DFT results

F-covered amorphous Al2O3 (7.2 F atoms/nm²), reaction Al* + F* + H(Me2amd)(g) → Al(Me2amd)* + HF(g) (Me2amd = N,N'-dimethylacetamidinate) at a top Al atom (originally bonded to 2 O and 2 F), cell area 1.11 nm²
functional: ωB97M-V//r²SCAN+rVV10
remark: not checked against measurements; one patch of a glass that a learned potential made; the surface is metastable, as it has a lower form
reaction energy of the ligand's uptake: -0.32 eV

the product complex of the gas-phase ligand exchange NbBr5 + AlH(CH3)2 → NbHBr4 + Al(CH3)2Br, singlet
functional: ωB97M-V//ωB97X-D3(BJ)
remark: not checked against measurements
enthalpy at 298 K relative to the separated reactants: -155.0 kJ/mol

gaseous PI2, name: phosphorus diiodide
functional: ωB97M-V//ωB97X-D3(BJ)
P 3p share of the extra electron's orbital in the relaxed anion: 80 %
I 5p share of the extra electron's orbital in the relaxed anion: 18 %
root-mean-square radius of the extra electron's orbital in the relaxed anion: 1.9 Å

amorphous SiOCN (hydrogen content 11 at.%, cell composition Si40O40N18C10H14), one CO molecule, at rest in the deepest energy well of a single cell, centered 3.09 Å from the closest atom of the undisturbed matrix, with a closest contact of 2.60 Å between C and H
functional: r²SCAN+rVV10
remark: the glass is a bond-switching model; for the intact gas, which may also react with the glass
harmonic wavenumber of the guest with the glass held still (highest mode): 2200 cm-1
harmonic wavenumber of the guest with the glass held still (2nd highest mode): 130 cm-1
harmonic wavenumber of the guest with the glass held still (3rd highest mode): 120 cm-1
harmonic wavenumber of the guest with the glass held still (4th highest mode): 90 cm-1
harmonic wavenumber of the guest with the glass held still (5th highest mode): 70 cm-1
harmonic wavenumber of the guest with the glass held still (6th highest mode): 70 cm-1

H3PO4 attack on a Ga(OH)2(H2O)-AsH2 cluster representing GaAs with Ga–As bond rupture in aqueous medium, no further explicit waters, etchant at 1 mol/L, a path on which the metal first binds the new group
functional: ωB97M-V/SMD//B3LYP-D4
remark: this method missed its lab check; the metal has fewer neighbors than in many solids, so may react far more easily than its film; the metal may hold too few waters; ωB97M-V's barriers on metals are below measured ones
gas-phase electronic part of the Gibbs energy barrier at 25 °C: 121.2 kJ/mol
continuum solvation part of the Gibbs energy barrier at 25 °C: -34.2 kJ/mol
zero-point part of the Gibbs energy barrier at 25 °C: -14.8 kJ/mol
thermal enthalpy part of the Gibbs energy barrier at 25 °C: -1.3 kJ/mol
entropic (-TΔS) part of the Gibbs energy barrier at 25 °C: 3.3 kJ/mol

loss of one H atom from adsorbed CH3CHCH2 to the Hf/N-terminated HfN(100) surface, leaving CH3CHCH* and H*
functional: rev-vdW-DF2
remark: the program warned about an electronic state
C-H distance in the transition state (breaking bond): 1.72 Å
magnitude of the transition state's imaginary frequency (rigid slab): 674 cm-1
net Bader charge on the adsorbate in the transition state: -1.02 e
zero-point correction to the forward barrier: -0.11 eV

gas-phase reaction GaMe3 + HF → GaMe2F + CH4
functional: PBE0-D3(BJ)
magnitude of the transition state's imaginary frequency: 866 cm-1
F-H distance in the transition state (breaking bond): 1.118 Å
Ga-C distance in the transition state (breaking bond): 2.155 Å
C-H distance in the transition state (forming bond): 1.462 Å
Ga-F distance in the transition state (forming bond): 2.088 Å

gaseous Mo(CO)2(NO), name: dicarbonyl(nitrosyl)molybdenum
functional: binary-encounter-Bethe (BEB) theory on Hartree-Fock orbitals with an ωB97M-V threshold
remark: not checked against measurements; its ionization threshold is unsure; Hartree-Fock's electronic state may differ from DFT's
peak total electron-impact ionization cross section: 13.1 Å²
electron energy at the peak of the ionization cross section: 88 eV

O_i defect in amorphous In-Ga oxide, cation ratio In:Ga = 2:1, site forming a peroxide in charge state 0, one O bonded to Ga (1.86 Å) and In (2.17 Å), the other to two In (2.22 and 2.52 Å), Fermi level at the CBM, relative to ½O2
functional: DD-PBE0
remark: a learned potential made the glass; not checked against measurements, and a related check on crystals missed; a single hole may be bound too weakly; one site in one model; includes a lasting rearrangement of the glass; a lower form of another sort isn't counted
formation energy (charge -1): 0.29 eV

gas-phase dissociative electron attachment e⁻ + Rh(allyl)(CO)2 → Rh(CO)2⁻ + allyl
functional: B2GP-PLYP-D3(BJ)//ωB97X-D3(BJ)
remark: not checked against measurements
thermochemical threshold energy at 0 K: 0.98 eV

ScCp3 adsorbed on Sc/Si-terminated ScSi(010) (axes c < a < b)
functional: detailed balance with unit sticking on optB88-vdW//rev-vdW-DF2
remark: the same calculation in rev-vdW-DF2 missed its lab check on binding energies
log10 of the desorption rate constant in s⁻¹ (200 °C): -0.6
log10 of the desorption rate constant in s⁻¹ (300 °C): 2.5
log10 of the desorption rate constant in s⁻¹ (400 °C): 4.6

zinc-blende SiC (3C, F-43m) containing 7.6×10²⁰ In atoms/cm³ in place of 1.56% of the Si atoms, periodically repeated neutral dopants, lattice constants fixed at the undoped r2SCAN values, no SOC
functional: LAK on r²SCAN geometries
remark: not checked against measurements; its carriers are neither clearly free nor bound
shift of the conduction band edge on doping (aligned at the host's cores): 0.046 eV
spectral weight kept by the conduction band edge: 98 %
share of the conduction band edge on In: 1.5 %
spin splitting of the conduction band edge (minority minus majority): -0.001 eV

the gas-phase ligand exchange TaF5 + SiH2I2 → TaF4I + SiH2FI
functional: PW6B95-D3(BJ)//ωB97X-D3(BJ)
remark: not checked against measurements
reaction enthalpy at 298 K: -8.2 kJ/mol

zinc-blende SiGe (F-43m), P on Ge's site next to a vacancy of Si, an ordered alloy, charge -1, spin 1, about C3v symmetry, nucleus: Si with 4 Ge at 2.40 to 2.43 Å, 2.43 Å from the atom with the most spin, mean of 6 alike
functional: HSE
remark: the ground state is unsure; the isotropic part lacks core polarization
principal ²⁹Si hyperfine value (smallest in size): -13.0 MHz
principal ²⁹Si hyperfine value (middle in size): -14.0 MHz
principal ²⁹Si hyperfine value (largest in size): -23.2 MHz

otherwise H-saturated Si(001)(2×1), reaction Cl* + H* → HCl(g) (recombinative desorption; both atoms leave one Si atom) with both atoms from the first of two neighbouring top atoms that aren't dimerised (SiH-Cl and GeH-H), surface supercell of 2.36 nm²
functional: rev-vdW-DF2//r²SCAN+rVV10
remark: not checked against measurements
reaction energy (to the separated products): 2.10 eV
reaction energy (to the adsorbed products, before desorption): 1.85 eV
desorption energy of the gaseous product: 0.25 eV

chlorinated monoclinic HfO2(-111), with 2.3 terminal Cl and 6.9 bridging Cl per nm², recoil ejection of Cl from the surface, kick 25° from the outward normal at a random open azimuth to the Cl atom, which has 1 Cl-Hf bond to the surface and is outermost, 1.31 nm² cell at 0 K, one trajectory after a recoil of 6.091 eV
functional: r²SCAN molecular dynamics
remark: the fragment may still share charge with the slab where its flight was stopped
rise of the Cl (at 10.93 fs): 0.55 Å
rise of the Cl (at 21.52 fs): 1.03 Å
rise of the Cl (at 35.42 fs): 1.57 Å
rise of the Cl (at 48.72 fs): 2.02 Å
rise of the Cl (at 65.76 fs): 2.53 Å
rise of the Cl (at 83.97 fs): 3.02 Å